Computed values

crystal & space group & functional & mean Bader charge (Ba) [e] & mean Bader charge (Mg) [e] & mean Bader charge (Cu) [e] & mean Bader charge (Ge) [e] \\
\hline
BaMgCuGe$_2$ & I-4m2 & r2SCAN & 1.22 & 1.52 & -0.22 & -1.26 \\